With DFT-r2SCAN, we obtain for Pt(311) (space group Fm-3m, No. 225) (Pt atom 1.84 Å beneath the outermost atom of a slab with a stepped cut, thickness 15.4 Å, in-plane cell 2.79 Å × 9.24 Å) (remark: a lower, probably false magnetic state was set aside) a Bader charge of -0.01 e and a shortest Pt-Pt distance of 2.666 Å.

With DFT-r2SCAN, we obtain for the (111) surface of BP (space group F-43m) (18.3 Å slab, cut between atomic planes 1.96 Å apart, with B outermost on one side and P on the other, reconstructed in a cell of 3.21 × 5.55 Å, on the side cut with P outermost, for the outermost P atom) (remark: may depend on the slab's thickness) a Bader charge of -0.63 e and a shortest P-B distance of 1.923 Å.

Calculations on PdSi(100) (space group Pnma, No. 62) (MnP-type structure, axes b < a < c, 16.7 Å slab, a corrugated cut whose sides interlock by 0.03 Å, with Pd outermost on both sides, reconstructed in a cell of 6.13 × 6.91 Å, for the Pd atom 0.77 Å below the outermost atom) with DFT-r2SCAN yield a Bader charge of -0.41 e and a shortest Pd-Si distance of 2.443 Å.

Calculations on BeTe(100) (space group F-43m, No. 216) (Be atom 1.54 Å beneath the outermost atom of a slab with a stepped cut, thickness 19.8 Å, in-plane cell 5.66 Å × 5.66 Å) with DFT-r2SCAN (remark: the clean faces are a reconstruction, which may need heat to form; may depend on the slab's thickness) yield a Bader charge of 1.51 e and a shortest Be-Te distance of 2.463 Å.